Within rev-vdW-DF2, AlH(CH3)(ads) on (Al,Ni)-terminated NiAl(110) with CH3(ads) already present at 7.5 nm⁻² (0.94 nm² cell) (remark: the layer rearranges into a lower form than its reference) is found to have a q_ads (Bader) of 0.63 e, a Δφ on adsorption of -0.03 eV and a highest harmonic vibrational frequency of the adsorbate of 3026 cm^-1.
H2* on RuAl(100) (Al-terminated) with 5.6 I per nm² pre-adsorbed (1.07 nm² cell) was studied in rev-vdW-DF2 (remark: a stray imaginary mode, so a lower structure may lie near), where its q_ads (Bader) equals -0.01 e, its Δφ on adsorption equals -0.01 eV and its highest harmonic vibrational frequency of the adsorbate equals 4271 cm^-1.
W(CO)6 on unpassivated, bare Pd(111) (coverage 0.95 per nm², intact) was studied in r2SCAN+rVV10 (remark: at best metastable, as a reacted form is lower in r2SCAN+rVV10), where its adsorbate net charge from Bader analysis equals -0.28 e and its ΔΦ equals 0.13 eV.
SiHCl2 adsorbed on the Si-terminated (111) face of C54-type TiSi2 after preadsorption of 5.9 I atoms per nm² (1.36 nm² cell) was studied in rev-vdW-DF2 (remark: the surface itself rearranges; an adsorbed state may be short-lived; the layer has a lower arrangement that the search missed), where its q_ads (Bader) equals -0.13 e, its Δφ on adsorption equals 0.08 eV and its highest harmonic vibrational frequency of the adsorbate equals 2151 cm^-1.
SiHMe3 adsorbed on amorphous Al2O3 with 7.2 F per nm² (coverage 0.90 per nm², intact) was studied in r2SCAN+rVV10 (remark: one small patch, and a learned potential made the glass; the surface is metastable, as it has a lower form), where its adsorbate net charge from Bader analysis equals 0.05 e and its vacuum level shift upon adsorption equals -0.93 eV.
C2H5-precovered Ru(0001) (4.9 C2H5 per nm²) with adsorbed RuOF4 (1.02 nm² cell) was studied in rev-vdW-DF2 (remark: the layer has a lower arrangement that the search missed; the search may have missed a lower arrangement of the layer), where its q_ads (Bader) equals -2.01 e, its Δφ on adsorption equals 1.23 eV and its highest harmonic vibrational frequency of the adsorbate equals 547 cm^-1.
Within r2SCAN+rVV10, HNMe2 adsorbed on α-quartz SiO2(0001) with 9.7 F per nm² (coverage 0.70 per nm², intact) is found to have an adsorbate net charge from Bader analysis of 0.09 e and a vacuum level shift upon adsorption of -0.97 eV.
acetylacetone (enol) adsorbed on Ge(110), with one H on each top Ge atom (coverage 0.74 per nm², intact) was studied in r2SCAN+rVV10, where its adsorbate net charge from Bader analysis equals -0.02 e and its vacuum level shift upon adsorption equals -0.28 eV.